Ba3La8AuF32 [Cm] was studied in DFT (PBEsol) (remark: the magnetic order is undecided), where its magnetic moment equals 0.02 μ_B/atom.

Within DFT (r2SCAN), PbCu2TeSe2 [Imm2] is found to have a magnetic moment of 0.00 μ_B/atom.

rock-salt InN was studied in hybrid DFT (HSE06), where its magnetic moment equals 0.00 μ_B/atom.

Within DFT (r2SCAN), Ni5Ir4 [I4/mmm] is found to have a magnetic moment of 0.45 μ_B/atom.

Zr5Hg4 [P6_3/mcm] was studied in DFT (r2SCAN), where its magnetic moment equals 0.00 μ_B/atom.

Y15FeGe16O56 [Cm] was studied in DFT (r2SCAN) (remark: the magnetic order is undecided), where its magnetic moment equals 0.06 μ_B/atom.

Within DFT (r2SCAN), Fe7Ti3O15 [R-3] (remark: the magnetic order is undecided) is found to have a magnetic moment of 0.48 μ_B/atom.

Within DFT (r2SCAN), Zr2CdIn [Cmmm] is found to have a magnetic moment of 0.00 μ_B/atom.